Computed values

Task: estimate the GGA-PBEsol result for NbHfCaRbO6 in F-43m, cubic.
Answer: lowest optical phonon at the zone centre (negative if imaginary) -166.7 cm⁻¹

Task: estimate the GGA-PBE result for BC2N in P222_1, orthorhombic ((010) in-plane biaxial strain of -2.4%, no out-of-plane cell relaxation).
Answer: lowest optical phonon at the zone centre (negative if imaginary) 699.8 cm⁻¹ and mean electronic relative permittivity 5.574

Q: What does GGA-PBEsol give for PbMgS2 in Pmmn, orthorhombic (under uniaxial strain of -2% in the [100] direction)?
A: The lowest optical phonon at the zone centre (negative if imaginary) is -81.84 cm⁻¹, the mean electronic relative permittivity is 9.642 and the long-wavelength refractive index (mean over directions) is 3.105.

Task: estimate the PW91 result for Co2Mn in P-3m1, trigonal (under an applied pressure of 5 GPa).
Answer: lowest optical phonon at the zone centre (negative if imaginary) 133.2 cm⁻¹

Task: estimate the PET-OMat-S+D3(BJ) (machine-learned potential) result for pyrite-type magnesium ditelluride (-1.5% (111) biaxial strain).
Answer: lowest optical phonon at the zone centre (negative if imaginary) 57.42 cm⁻¹

Task: estimate the MACE-MPA-0 (machine-learned potential) result for hexagonal close-packed osmium.
Answer: lowest optical phonon at the zone centre (negative if imaginary) 158.9 cm⁻¹

Task: estimate the MACE-MPA-0 (machine-learned potential) result for NbTaLi2O6 in C2, monoclinic.
Answer: lowest optical phonon at the zone centre (negative if imaginary) 40.98 cm⁻¹

Q: What does GGA-PBEsol give for GeSi3 in P3m1?
A: The lowest optical phonon at the zone centre (negative if imaginary) is 80.40 cm⁻¹.

Q: What does MACE-MPA-0 (machine-learned potential) give for Nb4TaN5 in P-6m2, hexagonal?
A: The lowest optical phonon at the zone centre (negative if imaginary) is 82.15 cm⁻¹.

Task: estimate the PET-OMAD-S (machine-learned potential) result for PbSi2N4 in P2_1/m, monoclinic.
Answer: lowest optical phonon at the zone centre (negative if imaginary) 13.74 cm⁻¹

Q: What does PET-OMat-S+D3(BJ) (machine-learned potential) give for Ga5PAs4 in Cm, monoclinic?
A: The lowest optical phonon at the zone centre (negative if imaginary) is 60.40 cm⁻¹.

Task: estimate the PET-OMat-S (machine-learned potential) result for TiGe in P6_3/mmc, hexagonal.
Answer: lowest optical phonon at the zone centre (negative if imaginary) 113.8 cm⁻¹

Task: estimate the MACE-MPA-0 (machine-learned potential) result for SnNbPb2O6 in I4/m, tetragonal.
Answer: lowest optical phonon at the zone centre (negative if imaginary) -86.20 cm⁻¹

Q: What does r²SCAN give for dhcp Al in P63/mmc (+3% biaxial strain in the (0001) plane)?
A: The lowest optical phonon at the zone centre (negative if imaginary) is 103.5 cm⁻¹.

Task: estimate the GGA-PBE result for layered LiCoO2 in R-3m (+3% biaxial strain in the (0001) plane, other dimensions held).
Answer: lowest optical phonon at the zone centre (negative if imaginary) 172.3 cm⁻¹

In the lab, ZrO2 (P42/nmc) shows an electronic permittivity of 4.9 (tetragonal, average over directions). In the lab, ZrO2 (baddeleyite, P21/c) shows a size of the birefringence of 0.07 (single crystal, at 589 nm). In the lab, ZrO2 (tetragonal, P42/nmc) shows a refractive index of 2.05 (film, visible region, approximate).
Q: What does GGA-PBE give for tetragonal zirconium oxide?
A: The lowest optical phonon at the zone centre (negative if imaginary) is 73.16 cm⁻¹, the mean electronic relative permittivity is 5.486, the long-wavelength refractive index (mean over directions) is 2.342 and the birefringence (extraordinary less ordinary index) is -0.158.